Computed values

[r²SCAN] Ca2CoSn5 (No. 122): volume = 27.5 Å³/atom